DFT results

SnSiC2 in Cm by PBEsol => average nearest-neighbor distance around Si (CN = 4) 1.904 Å, average nearest-neighbor distance around Sn (CN = 4) 2.170 Å
monoclinic ordered Sn1.5Ge2Si0.5C in Cm, monoclinic by PBE => average nearest-neighbor distance around Si (CN = 4) 2.516 Å, average nearest-neighbor distance around C (CN = 4) 2.211 Å
monoclinic indium disilicate (In2Si2O7) in C2/m, monoclinic by PBEsol => average nearest-neighbor distance around Si (CN = 4) 1.637 Å
monoclinic C6GeSi2Sn3 in Cm, monoclinic by PBE => average nearest-neighbor distance around Si (CN = 4) 1.965 Å, average nearest-neighbor distance around Ge (CN = 4) 2.077 Å
monoclinic ordered Sn1.2Ge1.6Si0.2C in Pm, monoclinic by PBEsol => average nearest-neighbor distance around Si (CN = 4) 2.466 Å, average nearest-neighbor distance around C (CN = 4) 2.239 Å
triclinic ordered GaAlSi0.25Ge0.75O5 in P1, triclinic by PBE => average nearest-neighbor distance around Si (CN = 4) 1.653 Å
orthorhombic ordered Li4Si0.5Ge0.5O4 in Amm2, orthorhombic by PBEsol => average nearest-neighbor distance around Si (CN = 4) 1.656 Å
alpha-spodumene (AlLiO6Si2) by PBE => average nearest-neighbor distance around Si (CN = 4) 1.639 Å
triclinic ordered Si0.5Ge1.5N2O in P1, triclinic by PBEsol => average nearest-neighbor distance around Si (CN = 4) 1.709 Å
Si3GeO8 in C2 by r²SCAN => average nearest-neighbor distance around Si (CN = 4) 1.615 Å, average nearest-neighbor distance around Ge (CN = 4) 1.735 Å
monoclinic GeN4Si2 in P21/m, monoclinic by PBEsol => average nearest-neighbor distance around Si (CN = 4) 1.744 Å, average nearest-neighbor distance around Ge (CN = 4) 1.830 Å
Si3Ge3N8 in C2 by PBEsol => average nearest-neighbor distance around Si (CN = 4) 1.750 Å, average nearest-neighbor distance around Ge (CN = 4) 1.844 Å
triclinic ordered Si0.75Ge0.25SSe in P1, triclinic by LDA => average nearest-neighbor distance around Si (CN = 4) 2.215 Å
YInSi2O7 in C2 by PBE => average nearest-neighbor distance around Si (CN = 4) 1.646 Å
monoclinic CGe4Si2Sn3 in Cm, monoclinic by PBE => average nearest-neighbor distance around Si (CN = 4) 2.549 Å, average nearest-neighbor distance around C (CN = 4) 2.201 Å
monoclinic ordered MgGe0.5Si0.5N2 in Pc, monoclinic by PBEsol => average nearest-neighbor distance around Si (CN = 4) 1.762 Å
monoclinic ordered Ge0.5Si0.5O2 in C2, monoclinic by PBEsol => average nearest-neighbor distance around Si (CN = 4) 1.629 Å
Mg4Si3GeN8 in P1 by PBEsol => average nearest-neighbor distance around Si (CN = 4) 1.756 Å